Simulation summary

Within r2SCAN+rVV10, ilmenite-type ZnTiO3 is found to have a computed Kane parameter E_p for the transition across the lowest direct bandgap of 0.03 eV.
Ti3GeO8 in Cmmm (gap: HSE06, wavelength: 589, thickness: 500) was studied in r2SCAN+rVV10, where its computed Kane parameter E_p for the transition across the lowest direct bandgap equals 0.00 eV.
Within DFT (r2SCAN), LiCa3RuO6 in R-3c (gap: HSE06, wavelength: 193, thickness: 500) is found to have a computed Kane parameter E_p for the transition across the lowest direct bandgap of 0.15 eV.
Within DFT (r2SCAN), BiOF in Pbcm is found to have a computed Kane parameter E_p for the transition across the lowest direct bandgap of 0.00 eV.
ScInSe2 in R-3m was studied in DFT (r2SCAN), where its computed Kane parameter E_p for the transition across the lowest direct bandgap equals 0.04 eV.
CaGe2O5 in Pbam was studied in DFT (r2SCAN), where its computed Kane parameter E_p for the transition across the lowest direct bandgap equals 0.00 eV.
Ca3In2O6 in Pbam was studied in DFT (r2SCAN), where its computed Kane parameter E_p for the transition across the lowest direct bandgap equals 0.38 eV.
Within DFT (r2SCAN), KSr2TaO5 in Immm is found to have a computed Kane parameter E_p for the transition across the lowest direct bandgap of 0.00 eV.
KNaSe in Pnma was studied in DFT (r2SCAN), where its computed Kane parameter E_p for the transition across the lowest direct bandgap equals 2.47 eV.
Within DFT (r2SCAN), ZnSn3Nb2O9 in Cm (gap: HSE06, wavelength: 589, thickness: 500) is found to have a computed Kane parameter E_p for the transition across the lowest direct bandgap of 0.25 eV.
Within DFT (r2SCAN), Y3Ge6N11 in P4bm is found to have a computed Kane parameter E_p for the transition across the lowest direct bandgap of 0.00 eV.
SrCu2O2 in I41/amd was studied in r2SCAN+rVV10, where its computed Kane parameter E_p for the transition across the lowest direct bandgap equals 3.66 eV.
Within DFT (r2SCAN), RaZrO3 in Pm-3m is found to have a computed Kane parameter E_p for the transition across the lowest direct bandgap of 0.81 eV.
Mg3CdSe4 in P-43m (gap: HSE06, wavelength: 589, thickness: 500) was studied in r2SCAN+rVV10, where its computed Kane parameter E_p for the transition across the lowest direct bandgap equals 11.21 eV.
Mg2GeO4 in Cmc21 (gap: HSE06, wavelength: 420, thickness: 500) was studied in DFT (r2SCAN), where its computed Kane parameter E_p for the transition across the lowest direct bandgap equals 1.60 eV.
Within DFT (r2SCAN), AsTeSe2 in P1 (gap: HSE06, wavelength: 589, thickness: 500) is found to have a computed Kane parameter E_p for the transition across the lowest direct bandgap of 0.08 eV.